orthorhombic Nb₅Ge₄ in Pnma, #62, elements: metals
functional: DFT (r2SCAN)
E_form of the lowest-energy stoichiometric antisite pair: 3.04 eV